Calculated properties

1. reaction HF + W(O)<sub>2</sub>(OH)(OW(O)<sub>2</sub>(OH)) → W(O)<sub>2</sub>F(OH) + W(O)<sub>2</sub>(OH)<sub>2</sub> in aqueous solution, undissociated species, c = 1 mol/L, pure H2O as implicit solvent only: r2SCAN-D4/SMD//B3LYP-D4 (remark: checked against only a few measurements; the continuum hydrates HF too weakly) free energy of reaction ΔG<sub>r</sub> (T = 25 °C) -14.9 kJ mol⁻¹
2. the aqueous reaction H2O2 + Ge(OH)3(NHGe(OH)3) → Ge(OH)3(OOH) + Ge(OH)3(NH2), undissociated molecules at 1 mol/L in pure water, no explicit solvent: r2SCAN-D4/SMD//B3LYP-D4 (remark: checked against only a few measurements) free energy of reaction ΔG<sub>r</sub> (T = 25 °C) -6.9 kJ mol⁻¹
3. the aqueous reaction H2O2 + [Si(OH)(BH3)(SiH3)2]⁻ → H2O + [Si(OH)(BH3)(SiH3)(OSiH3)]⁻, undissociated molecules at 1 mol/L in pure water, no explicit solvent: r2SCAN-D4/SMD//B3LYP-D4 (remark: checked against only a few measurements) free energy of reaction ΔG<sub>r</sub> (T = 25 °C) -508.5 kJ mol⁻¹
4. H<sub>2</sub>O<sub>2</sub> + SiH(GeH<sub>3</sub>)<sub>2</sub>(SiH<sub>3</sub>) → H<sub>2</sub>O + Si(OH)(GeH<sub>3</sub>)<sub>2</sub>(SiH<sub>3</sub>) (in water), undissociated species, c = 1 mol/L, pure H2O as implicit solvent only: ωB97M-V/C-PCM//B3LYP-D4 (remark: checked against only a few measurements) free energy of reaction ΔG<sub>r</sub> (T = 25 °C) -392.8 kJ mol⁻¹
5. the aqueous reaction HF + InCl2(NH2)(H2O) → NH3 + InFCl2(H2O), undissociated molecules at 1 mol/L in pure water, no explicit solvent: r2SCAN-D4/SMD//B3LYP-D4 (remark: checked against only a few measurements; the continuum hydrates HF too weakly) free energy of reaction ΔG<sub>r</sub> (T = 25 °C) 6.9 kJ mol⁻¹
6. the aqueous reaction H3PO4 + Si(OH)3(OBF2) → P(O)(OH)2(OBF2) + Si(OH)4, undissociated molecules at 1 mol/L in pure water, no explicit solvent: ωB97M-V/SMD//B3LYP-D4 (remark: checked against only a few measurements) free energy of reaction ΔG<sub>r</sub> (T = 25 °C) 18.0 kJ mol⁻¹, electronic energy of reaction 19.8 kJ mol⁻¹
7. H<sub>2</sub>O + GeH<sub>3</sub>(GeH<sub>3</sub>) → H<sub>2</sub> + GeH<sub>2</sub>(OH)(GeH<sub>3</sub>) (in water), undissociated species, c = 1 mol/L, pure H2O as implicit solvent only: r2SCAN-D4/SMD//B3LYP-D4 (remark: checked against only a few measurements) free energy of reaction ΔG<sub>r</sub> (T = 25 °C) -0.1 kJ mol⁻¹
8. the aqueous reaction H2O2 + SiF3(SiH2OH) → H2O + SiF3(OSiH2OH), undissociated molecules at 1 mol/L in pure water, no explicit solvent: PBE0-D3(BJ)/SMD//B3LYP-D4 (remark: checked against only a few measurements) free energy of reaction ΔG<sub>r</sub> (T = 25 °C) -547.7 kJ mol⁻¹